DFT results

When Ba4SnF10 [I4/m, no. 87] is calculated with r2SCAN, the formation energy is -3.82 eV per atom.
When YRhZn2Cd2 [Imm2, no. 44] is calculated with PBEsol, the density is 8.669 g/cm³, the mean distance to the nearest neighbour is 2.726 Å, the lattice constant a is 5.189 Å, the lattice constant b is 5.461 Å, the lattice constant c is 7.400 Å and the mean distance from Zn to its 6 nearest neighbours is 2.625 Å.
When the (001) surface of SiSn [P4322] (5.9 Å film, hydrogen-capped) is calculated with PBEsol, the electron affinity is 3.36 eV.
We ran r2SCAN on a 2D sheet of SnZnTe2 [P63mc, no. 186] (3 layers) (remark: doubtful) and found that its work function is 5.86 eV.
We ran PET-OMAD-S (machine-learned potential) on Lu replacing Pt (Lu_Pt) in fluorite-type PtAl2 (1 in 16) and found that its substitution energy is 2.92 eV.
When the Sc2SnO2 (100) surface [I4/mmm, no. 139] (3.6 Å film) is calculated with SG4, the surface energy is 0.96 J/m².
We ran HSE06 on the Y4HfN5 (110) surface [I4/m, no. 87] (10.7 Å film) (remark: doubtful: it includes the strain energy of another functional's geometry) and found that its surface energy is 1.81 J/m².
We ran r2SCAN+D3(BJ) on the MgAg3Ga3 (10-11) surface [R-3, no. 148] (12.2 Å film) and found that its surface energy is 1.08 J/m².
We ran r2SCAN on Se substituting for Sb (next to 1 Al and 3 In) in In5AlAs4Sb2 [P1] (1 in 4) (remark: doubtful) and found that its substitution energy is -0.37 eV.
We ran PBEsol on ScZrCoZn [F-43m, no. 216] and found that its density of states within about 0.4 eV of the Fermi level is 0.811 states/eV per atom, its shear modulus (Hill average) is 37.69 GPa, its Young's modulus (Hill average) is 102.6 GPa, its elastic constant C11 is 180.2 GPa, its elastic constant C12 is 95.35 GPa and its elastic constant C44 is 34.83 GPa.
We ran MACE-MPA-0 (machine-learned potential) on ReW2Ni12 [I4/m, no. 87] and found that its shear modulus (Hill average) is 105.8 GPa, its Young's modulus (Hill average) is 276.3 GPa, its elastic constant C11 is 340.2 GPa, its elastic constant C12 is 168.8 GPa, its elastic constant C13 is 196.9 GPa and its elastic constant C33 is 330.9 GPa.
When Se replacing Cl (Se_Cl) in RhTe6Cl3 [R-3c, no. 167] (1 in 12) is calculated with r2SCAN+D3(BJ), the calculated widest gap near the Fermi level is 1.240 eV and the calculated gap between filled and empty levels is 0.000 eV.